We ran optB86b-vdW on a (001) film of NiGe (about 9 Å thick, with Si for the outermost Ge) (remark: doubtful) and found that its density of states within about 0.2 eV of the Fermi level is 0.561 states/eV per atom. When a 2D sheet of S2 Si1 Sn1 Te2 (Pm, monoclinic) (N = 3 layers) is calculated with PBE+D3(BJ), the density of states within about 0.2 eV of the Fermi level is 0.385 states/eV per atom. We ran r2SCAN on the (110) surface of B2 PdCu (Pm-3m) (10.7 Å film) (remark: doubtful) and found that its density of states within about 0.2 eV of the Fermi level is 0.648 states/eV per atom. We ran PBEsol on Ca1 Ge1 H1 Ni1 (P4/nmm, tetragonal) and found that its density of states within about 0.2 eV of the Fermi level is 0.359 states/eV per atom.